First-principles data

Calculations on delta′-niobium nitride (ε_[0001] = +0.8%, uniaxial) with r2SCAN yield a lattice parameter along the a axis of 2.965 angstrom, a lattice parameter c of 5.628 angstrom, a crystal density of 8.288 g cm⁻³, a mean nearest-neighbour distance of 2.216 angstrom, a shortest N–neighbor distance in the first coordination shell of 2.216 angstrom and a longest N–neighbour distance in the first coordination sphere of 2.216 angstrom. In the lab, unstrained NbN (hexagonal) shows a density of 8.4 g/cm³. In the lab, unstrained NbN (δ', anti-NiAs type, P63/mmc) shows a = 2.968, c = 5.549 Å (298 K). Calculations on germanium disulfide (I-42d) with r2SCAN yield a lattice parameter along the a axis of 5.679 angstrom, a lattice parameter c of 9.015 angstrom, a crystal density of 3.124 g cm⁻³, a mean nearest-neighbour distance of 2.228 angstrom and a mean nearest-neighbour (NN) distance of germanium for a coordination number of 4 of 2.228 angstrom. When it is measured, a = 5.48, c = 9.14 Å (II). When GeS2 (orthorhombic, Fdd2) is measured, the density is 3.01 g/cm³ (298 K). Calculations on In7P2As3Sb2 (R3m) (ε_[1-100] = -1.5%, uniaxial) with r2SCAN yield a lattice parameter along the a axis of 4.327 angstrom, a lattice parameter c of 75.28 angstrom, a crystal density of 5.389 g cm⁻³, a mean nearest-neighbour distance of 2.631 angstrom, a shortest P–neighbor distance in the first coordination shell of 2.565 angstrom and a longest P–neighbour distance in the first coordination sphere of 2.631 angstrom. Calculations on MoRu7 (P-6m2) with r2SCAN yield a lattice parameter along the a axis of 2.715 angstrom, a lattice parameter c of 17.23 angstrom, a crystal density of 12.13 g cm⁻³ and a mean nearest-neighbour distance of 2.648 angstrom. With r2SCAN, we obtain for SnGeSi4 (P3m1) a lattice parameter along the a axis of 4.001 angstrom, a lattice parameter c of 19.72 angstrom, a crystal density of 3.689 g cm⁻³ and a mean nearest-neighbour distance of 2.410 angstrom. Calculations on ordered Cd0.8Hg0.2S (R3m) with r2SCAN yield a lattice parameter along the a axis of 4.165 angstrom, a lattice parameter c of 50.95 angstrom, a crystal density of 5.276 g cm⁻³ and a mean nearest-neighbour distance of 2.547 angstrom. Measurements on Cd0.8Hg0.2S (phase not stated) find a density of 5.492 g/cm³ (orthorhombic, calculated from X-ray cell). Calculations on Sr2ZnAlIn2 (P1) with r2SCAN yield a lattice parameter along the a axis of 4.853 angstrom, a lattice constant b of 6.283 angstrom, a lattice parameter c of 6.237 angstrom, a crystal density of 5.112 g cm⁻³, a mean nearest-neighbour distance of 2.991 angstrom and a mean nearest-neighbour (NN) distance of zinc for a coordination number of 4 of 2.832 angstrom. Calculations on CdGeN2 (I-42d) (+1.6% biaxial strain in the (001) plane) with r2SCAN yield a lattice parameter along the a axis of 5.012 angstrom, a lattice parameter c of 8.430 angstrom, a crystal density of 6.684 g cm⁻³, a mean nearest-neighbour distance of 1.975 angstrom, a shortest N–neighbor distance in the first coordination shell of 1.869 angstrom and a longest N–neighbour distance in the first coordination sphere of 1.869 angstrom. With r2SCAN, we obtain for PbCdSn2Se4 (Pmmm) a lattice parameter along the a axis of 4.196 angstrom, a lattice constant b of 6.034 angstrom, a lattice parameter c of 8.435 angstrom, a crystal density of 6.787 g cm⁻³, a mean nearest-neighbour distance of 2.926 angstrom and a shortest Sn–neighbor distance in the first coordination shell of 2.944 angstrom. With r2SCAN, we obtain for ScIrNiIn (F-43m) a lattice parameter along the a axis of 6.351 angstrom, a crystal density of 10.65 g cm⁻³ and a mean nearest-neighbour distance of 2.750 angstrom. Calculations on PtS (P42/mmc) with HSE06 yield a lattice parameter along the a axis of 3.507 angstrom, a lattice parameter c of 6.058 angstrom, a crystal density of 10.12 g cm⁻³, a mean nearest-neighbour distance of 2.317 angstrom, a shortest Pt–neighbor distance in the first coordination shell of 2.317 angstrom and a longest Pt–neighbour distance in the first coordination sphere of 2.317 angstrom. As measured, PtS (P42/mmc) has a = 3.48, c = 6.11 Å (tetragonal, X-ray diffraction) and a density of 10.04 g/cm³ (300 K). With HSE06, we obtain for aluminum niobate (Cmmm) (+1% (100) biaxial strain) a lattice parameter along the a axis of 6.344 angstrom, a lattice constant b of 6.555 angstrom, a lattice parameter c of 3.006 angstrom, a crystal density of 4.885 g cm⁻³, a mean nearest-neighbour distance of 1.952 angstrom and a shortest Al–neighbor distance in the first coordination shell of 1.934 angstrom. Calculations on Hg3As2Cl2 (P-1) with HSE06+D3 yield a lattice parameter along the a axis of 4.437 angstrom, a lattice constant b of 5.974 angstrom, a lattice parameter c of 8.368 angstrom, a crystal density of 6.588 g cm⁻³, a mean nearest-neighbour distance of 2.446 angstrom and an average Cl nearest-neighbor distance of 2.413 angstrom. Calculations on ordered In0.75Ga0.25Se (R3m) with r2SCAN+D3(BJ) yield a lattice parameter along the a axis of 3.951 angstrom, a lattice parameter c of 50.16 angstrom, a crystal density of 5.362 g cm⁻³, a mean nearest-neighbour distance of 2.599 angstrom, a shortest Ga–neighbor distance in the first coordination shell of 2.521 angstrom and a longest Ga–neighbour distance in the first coordination sphere of 2.615 angstrom.